We ran AM05 on Co<sub>3</sub>Si (P6<sub>3</sub>/mmc) (uniaxially strained by +3% along [0001], zero transverse strain) and found that its D(E) averaged from about 0.2 eV below to about 0.2 eV above E<sub>F</sub> is 1.224 states/eV per atom.
When LaPdCuCd (R3m) is calculated with WC (remark: doubtful: it includes the strain energy of another functional's geometry), the E<sub>f</sub> is -0.38 eV per atom.
We ran vdW-DF-C09 on CaCdMo<sub>2</sub>O<sub>8</sub> (I-4) (remark: doubtful) and found that its hole effective mass (harmonic mean over directions) is 2.219 m_0.
When ordered Cs<sub>2</sub>Rb<sub>0.5</sub>K<sub>0.5</sub>As (P-6m2) is calculated with PBEsol, the D(E) averaged from about 0.2 eV below to about 0.2 eV above E<sub>F</sub> is 0.327 states/eV per atom.
We ran rVV10 on Ni<sub>2</sub>Se (Cmcm) (-2% uniaxial deformation along [001]) and found that its calculated E<sub>gap</sub> is 0.00 eV.
When As<sub>4</sub>Ti (Cmmm) is calculated with HSE06+D3(BJ), the D(E) averaged from about 0.4 eV below to about 0.4 eV above E<sub>F</sub> is 0.299 states/eV per atom.
We ran OFR2 on CsBrCl6 (C2/m) and found that its V/N is 32.0 Å³ per atom.
We ran r2SCAN on Pb2Cd3SnSe6 (P3m1) and found that its E<sub>f</sub> is -0.61 eV per atom.